diamond (C), substitutional Be (Be_C), charge -2, no free-carrier scattering; PBEsol (partly with r²SCAN force constants) + T-matrix and Boltzmann transport (remark: the same calculation in r2SCAN missed its lab check on dopants that give free carriers; from a small supercell, whose images affect the defect strongly); lattice thermal conductivity κ_L (300 K, 1e17 defects/cm³): 2310 W/m-K; lattice thermal conductivity at 300 K for a defect concentration of 1 × 10¹⁸ cm⁻³: 2280 W/m-K; phonon contribution to the thermal conductivity at 300 K with 1 × 10¹⁹ defects per cm³: 2060 W/m-K; lattice heat conductivity for 1 × 10²⁰ defects per cubic centimetre at 300 K: 1330 W/m-K; phonon thermal conductivity at 300 K and a defect density of 1 × 10²¹ cm⁻³: 596 W/m-K
α-Ga2O3, substitutional Ta impurity at the Ga site (Ta_Ga), charge +2, no free-carrier scattering, averaged over directions; PBEsol (partly with r²SCAN force constants) + T-matrix and Boltzmann transport (remark: the same calculation in r2SCAN missed its lab check on dopants that give free carriers; the defect's scattering is probably a little low); lattice thermal conductivity κ_L (300 K, 1e17 defects/cm³): 15.2 W/m-K; lattice thermal conductivity at 300 K for a defect concentration of 1 × 10¹⁸ cm⁻³: 15.2 W/m-K; phonon contribution to the thermal conductivity at 300 K with 1 × 10¹⁹ defects per cm³: 14.8 W/m-K; lattice heat conductivity for 1 × 10²⁰ defects per cubic centimetre at 300 K: 12.3 W/m-K; phonon thermal conductivity at 300 K and a defect density of 1 × 10²¹ cm⁻³: 7.00 W/m-K
4H-SiC [P6_3mc], substitutional Au impurity at the Si site (Au_Si), 4H polytype, hexagonal (h) Si site, charge -1, 2 unpaired electrons, no free-carrier scattering, 1e20 defects/cm³, averaged over directions; r²SCAN + T-matrix and Boltzmann transport (remark: this method missed its lab check on dopants that give free carriers; the defect's scattering is probably a little low; leaves out scattering by the defect's spin or reorientation; the force constants are rough; sensitive to a small gap between the defect's levels); lattice thermal conductivity at 300 K with a boundary scattering length of 20 nm: 22.7 W/m-K; lattice thermal conductivity at 300 K with a boundary scattering length of 100 nm: 42.6 W/m-K; lattice thermal conductivity at 300 K with a boundary scattering length of 1000 nm: 58.5 W/m-K
MgO [Fm-3m], interstitial N, charge -1, no free-carrier scattering, 1e20 defects/cm³; r²SCAN + T-matrix and Boltzmann transport (remark: this method missed its lab check on dopants that give free carriers; the defect's scattering is probably a little low; rough, as an atom is too loosely held to be harmonic); lattice thermal conductivity κ_L at 300 K with the defect modeled as a massless force-constant perturbation: 35.3 W/m-K
wurtzite AlN, substitutional Mn impurity at the Al site (Mn_Al), charge -1, 5 unpaired electrons, no free-carrier scattering, 1e20 defects/cm³, averaged over directions; PBEsol (partly with r²SCAN force constants) + T-matrix and Boltzmann transport (remark: the same calculation in r2SCAN missed its lab check on dopants that give free carriers; leaves out scattering by the defect's spin or reorientation); lattice thermal conductivity at 300 K with defect scattering from the mass difference only: 211 W/m-K
zinc-blende BP [F-43m], substitutional Cr impurity at the B site (Cr_B), charge +1, 2 unpaired electrons, no free-carrier scattering, 1e20 defects/cm³; r²SCAN + T-matrix and Boltzmann transport (remark: this method missed its lab check on dopants that give free carriers; leaves out scattering by the defect's spin or reorientation); lattice thermal conductivity at 300 K with defect scattering from the mass difference only: 215 W/m-K; LTC at 300 K with the defect modelled solely by changes in interatomic force constants: 184 W/m-K
zinc-blende GeSi, substitutional Pt impurity at the Si site (Pt_Si), ordered model, neutral; r²SCAN + T-matrix and Boltzmann transport (remark: this method missed its lab check; may not be converged in the phonon mesh; rough, as its electronic state depends on the k-points; the real, disordered material conducts heat much less well; rough, as an atom is too loosely held to be harmonic); lattice thermal conductivity κ_L (300 K, 1e17 defects/cm³): 123 W/m-K; lattice thermal conductivity at 300 K for a defect concentration of 1 × 10¹⁸ cm⁻³: 103 W/m-K; phonon contribution to the thermal conductivity at 300 K with 1 × 10¹⁹ defects per cm³: 57.8 W/m-K; lattice heat conductivity for 1 × 10²⁰ defects per cubic centimetre at 300 K: 16.9 W/m-K; phonon thermal conductivity at 300 K and a defect density of 1 × 10²¹ cm⁻³: 2.90 W/m-K
alpha-Al2O3 [R-3c], As on O's site, charge +5, As relaxed off the site, like an interstitial beside a vacancy, no free-carrier scattering, averaged over directions; r²SCAN + T-matrix and Boltzmann transport (remark: this method missed its lab check on dopants that give free carriers; the defect's scattering is probably a little low); lattice thermal conductivity κ_L (300 K, 1e17 defects/cm³): 39.5 W/m-K; lattice thermal conductivity at 300 K for a defect concentration of 1 × 10¹⁸ cm⁻³: 39.1 W/m-K; phonon contribution to the thermal conductivity at 300 K with 1 × 10¹⁹ defects per cm³: 35.6 W/m-K; lattice heat conductivity for 1 × 10²⁰ defects per cubic centimetre at 300 K: 21.6 W/m-K
hexagonal GaN, interstitial Zn atom (Zn_i), charge +2, no free-carrier scattering, 1e20 defects/cm³; HSE06 (partly with r²SCAN force constants) + T-matrix and Boltzmann transport (remark: the same calculation in r2SCAN missed its lab check on dopants that give free carriers; the defect's scattering is probably a little low); phonon thermal conductivity normal to the c-axis at 300 K: 103 W/m-K; lattice contribution to the thermal conductivity in the c direction at 300 K: 96.2 W/m-K
ZnInGaO4 [R3m], substitutional As impurity at the In site (As_In), ordered model, neutral, 1e20 defects/cm³; HSE06 (partly with r²SCAN force constants) + T-matrix and Boltzmann transport (remark: the same calculation in r2SCAN missed its lab check; the real, disordered material conducts heat much less well); phonon thermal conductivity normal to the c-axis at 300 K: 23.1 W/m-K; lattice contribution to the thermal conductivity in the c direction at 300 K: 17.6 W/m-K
wurtzite BeO [P6_3mc], substitutional P impurity at the O site (P_O), neutral, 1 unpaired electron, 1e20 defects/cm³, averaged over directions; HSE06 (partly with r²SCAN force constants) + T-matrix and Boltzmann transport (remark: the same calculation in r2SCAN missed its lab check; leaves out scattering by the defect's spin or reorientation; the change in the bonds probably reaches beyond the atoms calculated; from a small supercell, whose images affect the defect strongly); lattice thermal conductivity at 300 K with defect scattering from the mass difference only: 276 W/m-K; LTC at 300 K with the defect modelled solely by changes in interatomic force constants: 159 W/m-K
beta-Si3N4, substitutional Mg impurity at the Si site (Mg_Si), charge -2, no free-carrier scattering, 1e20 defects/cm³; r²SCAN + T-matrix and Boltzmann transport (remark: this method missed its lab check on dopants that give free carriers; the defect's scattering is probably a little low; this method makes the pure crystal's conductivity far too high); phonon thermal conductivity normal to the c-axis at 300 K: 83.8 W/m-K; lattice contribution to the thermal conductivity in the c direction at 300 K: 155 W/m-K
wurtzite ZnO [P6_3mc], vacant Zn lattice site, charge -2, no free-carrier scattering, 1e20 defects/cm³; HSE06 (partly with r²SCAN force constants) + T-matrix and Boltzmann transport (remark: the same calculation in r2SCAN missed its lab check on dopants that give free carriers; the defect's scattering is probably a little low; a lower structure may have been missed; this charge state may not be the stable one; rough, as an atom is too loosely held to be harmonic); phonon thermal conductivity normal to the c-axis at 300 K: 25.3 W/m-K; lattice contribution to the thermal conductivity in the c direction at 300 K: 27.1 W/m-K
bixbyite In2O3, substitutional Mg impurity at the In site (Mg_In), C2-symmetric In site, charge -1, no free-carrier scattering, 1e20 defects/cm³; PBEsol (partly with r²SCAN force constants) + T-matrix and Boltzmann transport (remark: the same calculation in r2SCAN missed its lab check on dopants that give free carriers; the defect's scattering is probably a little low); lattice thermal conductivity at 300 K with a boundary scattering length of 20 nm: 3.44 W/m-K; lattice thermal conductivity at 300 K with a boundary scattering length of 100 nm: 5.76 W/m-K; lattice thermal conductivity at 300 K with a boundary scattering length of 1000 nm: 9.71 W/m-K
zinc-blende AlAs, interstitial H atom (H_i), charge +1, no free-carrier scattering, 1e20 defects/cm³; HSE06 (partly with r²SCAN force constants) + T-matrix and Boltzmann transport (remark: the same calculation in r2SCAN missed its lab check on dopants that give free carriers; the defect's scattering is probably a little low; rough, as an atom is too loosely held to be harmonic); lattice thermal conductivity κ_L at 300 K with the defect modeled as a massless force-constant perturbation: 34.5 W/m-K
zinc-blende GaP, substitutional Al impurity at the Ga site (Al_Ga), neutral, 1e20 defects/cm³; PBEsol (partly with r²SCAN force constants) + T-matrix and Boltzmann transport (remark: the same calculation in r2SCAN missed its lab check); lattice thermal conductivity at 300 K with defect scattering from the mass difference only: 71.8 W/m-K; LTC at 300 K with the defect modelled solely by changes in interatomic force constants: 95.1 W/m-K